r²SCAN run on orthorhombic SmCrSe3 (Pnma) (remark: 4f moments left out) finished: largest local moment = 2.88 Bohr magnetons, net magnetization = 0.00 T, magnetic energy difference ΔE = E_other − E_FM (lowest-energy other order) = -14 meV per magnetic atom